DFT results

* Cl loss from adsorbed AlCl3 to give AlCl2* and Cl* on Al/Ir-terminated IrAl(110) with 3.9 atoms/nm² of predeposited Al, surface cell area 1.02 nm²: harmonic transition-state theory on optB88-vdW//rev-vdW-DF2 (remark: the same calculation in rev-vdW-DF2 missed its lab check on clean surfaces' barriers; may be too fast, as any rise to the separated fragments isn't counted) log10 of the reaction probability per gas-surface collision at 300 °C 0.0
* clean β-Mo$_{2}$N(001), ordered monolayer of the amine C18H39N (R-NH2 → RNH2*, R = octadecyl): BEEF-vdW on rev-vdW-DF2 geometries (remark: not checked against measurements; r2SCAN+rVV10's magnetism here may be an artefact; the uncoated surface has a lower, rebuilt form; a small difference, which magnifies errors) grafting energy per additional molecule between grafting densities of 3.69 and 5.54 nm⁻² (negative = favourable) -1.0 eV
* Ni at the Σ13 (320)[001] symmetric tilt grain boundary in fcc Cu, substituting on the most compressed Cu site, one solute atom per 0.69 nm²: r2SCAN (remark: this method missed its lab check) solute binding energy relative to a substitutional site in bulk Cu, negative if bound 0.08 eV
* gas-phase ligand-exchange reaction ZrHCl$_{3}$ + SiH$_{4}$ → ZrH$_{2}$Cl$_{2}$ + SiH$_{3}$Cl: r2SCAN-D4//ωB97X-D3(BJ) (remark: not checked against measurements) H(products) − H(reactants) at 298 K 131.8 kJ/mol
* bare anatase TiO2(101), F atom (bonded to Ti of the surface; F-surface Ti 1.81 Å) of reacted NF3 (split into NO (with O from the slab, with no bond to the surface) and 3 × F (on Ti)), coverage 0.86 per nm²: r2SCAN ΔSCF on r2SCAN+rVV10 geometries (remark: its lab check passed, but had no case like this; other products may be lower) F 1s binding energy (referenced to the vacuum level of the adsorbate-free surface, calibrated to one measured line) 689.49 eV
* magnesium aluminum oxide spinel [No. 227], Cd on the Al site (CdAl): HSE06 r$_{min}$(Cd–O), charge state q = +1 2.10 Å, Cd off-site displacement, q = +1 0.00 Å, r$_{min}$(Cd–O), charge state q = 0 2.12 Å, Cd off-site displacement, q = 0 0.00 Å, r$_{min}$(Cd–O), charge state q = -1 2.19 Å, Cd off-site displacement, q = -1 0.00 Å
* oxygen vacancy near the SiO$_{2}$/Ge(001) interface, 0.5 Å into the amorphous SiO2 from interface 1, total charge 0, reaction: Si-Ge + H2 → Si-H + H-Ge: HISS (remark: one path at one site in one model; an end point may not be fully relaxed; may include a change elsewhere in the stack; more than one step, with one saddle converged; not checked against measurements) reverse reaction barrier 1.91 eV
* MFM capacitor at V = 0 (film: Pca21 HfO$_{2}$ (001), both electrodes: Ru (0001)), 8 cation planes thick, hcp Ru strained to fit the film, abrupt single-domain model, polarization counted from cubic fluorite, polarized from bottom to top, with one O moved from the film's outermost layer into the electrode at the top interface, one per 79 Å², neutral cell, planes counted from the interface that the polarization points away from: r2SCAN+rVV10 (remark: not checked against measurements; the electrode is strained by up to 6.4%) band shift due to the defect at cation plane 7, relative to E$_{F}$ -0.32 eV, band shift due to the defect at cation plane 8, relative to E$_{F}$ -0.20 eV
* shorted ferroelectric capacitor of (001)-oriented Hf$_{0.5}$Zr$_{0.5}$O$_{2}$ (space group Pca2_1) with NiO$_{2}$-terminated LaNiO$_{3}$(001) electrodes, 8 cation planes thick, ordered alloy, cubic perovskite LaNiO3 strained to fit the film, abrupt single-domain model, polarization counted from cubic fluorite: RPBE on r2SCAN+rVV10 geometries (remark: not checked against measurements; the electrode is strained by up to 6.2%; an electrode reconstructed; a band edge is near the Fermi level in r2SCAN+rVV10, so carriers may spill into the film) out-of-plane E-field in the film (negative if depolarizing) -0.3 MV/cm
* H$_{2}$* → 2 H* on O-precovered Ir(211) (9.1 O/nm²), surface cell area 1.09 nm²: rev-vdW-DF2 (remark: this method missed its lab check on clean surfaces' barriers; a pose with a barely broken bond is lower; an adsorbed state may be short-lived; the layer has a lower arrangement that the search missed; the search may have missed a lower arrangement of the layer; the saddle is mainly another motion than the bond's breaking) reaction barrier measured from the adsorbed reactant 0.12 eV
* 4H-carborundum [No. 186], Pd on the Si site (PdSi), 4H phase, defect on the Si h site, charge state +2, without free-carrier scattering, orientationally averaged: HSE06 (partly with r2SCAN force constants) + T-matrix and Boltzmann transport (remark: the same calculation in r2SCAN missed its lab check on dopants that give free carriers; the defect's scattering is probably a little low; from a small supercell, whose images affect the defect strongly) lattice thermal conductivity (LTC) with 1 × 10^17 defects/cm^3 at T = 300 K 465 W m-1 K-1, phonon thermal conductivity at 300 K and a defect density of 1 × 10¹⁸ cm⁻³ 428 W m-1 K-1, κ$_{ph}$ (T = 300 K, n$_{def}$ = 1 × 10¹⁹ cm⁻³) 331 W m-1 K-1, κ$_{ph}$ (T = 300 K, N$_{def}$ = 1 × 10²⁰ cm⁻³) 169 W m-1 K-1
* hydrogen-terminated germanium (111) surface with a single hydrogen atom on every outermost germanium atom, ordered monolayer of the alkyne C12H5F17 (Ge-H* + R-C≡CH → Ge-CH=CHR*, R = 1H,1H,2H,2H-perfluorodecyl), 2-molecule cell, 2.89 molecules/nm²: rev-vdW-DF2 (remark: this kind of calculation missed its lab check; such tilts were far too large) mean tilt angle θ of the tails relative to the surface normal 46 degrees